First-principles data

Within r2SCAN+rVV10, half-Heusler TiNiGe (F-43m) is found to have a bulk modulus of 164 GPa. Ga7N6 (R3m, no. 160) was studied in r2SCAN, where its net magnetic moment equals 0.00 μB/atom. Within HSE06, K2(NO3)(N3) (Amm2, no. 38) is found to have a calculated least direct gap of 2.22 eV. Within HSE06, ZnIn3SnP5 (C222, no. 21) is found to have a calculated least direct gap of 1.36 eV. cadmium tin phosphide chalcopyrite (temperature: 300) was studied in r2SCAN+rVV10, where its lattice thermal conductivity in its best direction at 300 K by the Boltzmann equation in r2SCAN equals 16.64 W/(m K), its mean lattice thermal conductivity with one isotope of each element at 300 K by the Boltzmann equation in r2SCAN equals 17.34 W/(m K), its share of the heat-carrying phonons' scattering that is by four-phonon collisions at 300 K by the Boltzmann equation in r2SCAN equals 18.6 %, its free path beyond which half of the heat is carried at 300 K by the Boltzmann equation in r2SCAN equals 297.5 nm, its lattice thermal conductivity along a at 300 K by the Boltzmann equation in r2SCAN equals 16.57 W/(m K) and its lattice thermal conductivity along b at 300 K by the Boltzmann equation in r2SCAN equals 16.57 W/(m K). As measured, it has a thermal conductivity of 14 W/(m K) (chalcopyrite, 300 K). BaSr3Zn4Sn19 (R3) was studied in Boltzmann equation in r2SCAN+rVV10, where its share of the lattice thermal conductivity that is tunnelling between modes in r2SCAN with dispersion forces at 300 K equals 53 %, its ratio of the best direction's lattice thermal conductivity to the worst's at 300 K by the Boltzmann equation in r2SCAN equals 1.03, its lattice thermal conductivity in its worst direction at 300 K by the Boltzmann equation in r2SCAN equals 0.31 W/(m K), its mean width of the phonons, as a share of their frequency, in r2SCAN with dispersion forces at 300 K equals 5.2 % and its mean lattice thermal conductivity at 300 K by the Boltzmann equation in r2SCAN equals 0.31 W/(m K). the MoSi(21-30) surface (P-6m2, no. 187) was studied in r2SCAN, where its surface energy equals 2.44 J/m2. CaScGaO4 (Pnma, no. 62) (wavelength: 193, thickness: 2000, diameter: 80, bias: 5, gap: HSE06, bands: semilocal) was studied in a photodiode's simulation (drift-diffusion, with HSE06's gap and AMSET on r2SCAN's bands), where its photodiode bandwidth equals 2.31 GHz, its quantum efficiency at 193 nm equals 100 %, its bandwidth-efficiency product equals 2.31 GHz and its saturation current density equals 346.5 A/cm². the BaPd5Sb4(110) surface (I-4, no. 82) was studied in r2SCAN, where its surface energy equals 0.60 J/m2. Within r2SCAN, Mg4HgCd4S9 (P3m1, no. 156) is found to have a formation energy of -1.11 eV/atom. Within HSE06, Cd2In3AlGe2P8 (P-4, no. 81) is found to have a net magnetic moment of 0.00 μB/atom. Within r2SCAN+rVV10, harmonic, ScSbSe3 (R3m, no. 160) is found to have a lowest optical phonon at Γ (negative if imaginary) by r2SCAN of 55 cm⁻¹, a highest phonon at Γ without the LO shift by r2SCAN of 273 cm⁻¹, a lowest phonon among the waves that double the cell (negative if imaginary) by r2SCAN of 20 cm⁻¹, a most imaginary phonon (negative, or 0 if there is none) by r2SCAN of 0 cm⁻¹, a top of the phonon spectrum by r2SCAN of 286 cm⁻¹ and a mean phonon frequency by r2SCAN of 139 cm⁻¹. BaPbMg3F10 (C2/m, no. 12) was studied in r2SCAN, where its formation energy equals -3.65 eV/atom. Within r2SCAN, sodium erbium fluoride (P3, no. 143) (temperature: 300) is found to have a lattice thermal conductivity along c at 300 K by the Boltzmann equation in r2SCAN of 2.61 W/(m K). chalcopyrite magnesium germanium arsenide was studied in r2SCAN+rVV10, where its volume equals 24.4 Å³/atom. K2YScO4 (R-3m, no. 166) (temperature: 300) was studied in r2SCAN, where its lattice thermal conductivity along c at 300 K by the Boltzmann equation in r2SCAN equals 3.19 W/(m K). Within HSE06+D3, SbICl2 (Pnma, no. 62) is found to have a formation energy of -0.75 eV/atom. Within r2SCAN, DyCu2In (Fm-3m, no. 225) is found to have a formation energy of -0.39 eV/atom. In(TeO3)F (Pnma, no. 62) was studied in r2SCAN+rVV10, where its net magnetic moment equals 0.00 μB/atom. BiSbAsTe3SI (R3m, no. 160) was studied in HSE06 (remark: without spin-orbit coupling), where its calculated band gap equals 0.85 eV. Within r2SCAN, Sc4CN3 (Pm-3m) is found to have a volume of 11.7 Å³/atom. Within DD-r2SCANH with spin-orbit coupling, RhPS (P213) is found to have an excess of the least direct gap over the band gap by DD-r2SCANH of 0.25 eV. La5CuCd2 (I4/mcm, no. 140) was studied in PBEsol, where its net magnetic moment equals 0.00 μB/atom. TiW3Re4 (Im-3m, no. 229) was studied in r2SCAN, where its net magnetic moment equals 0.00 μB/atom.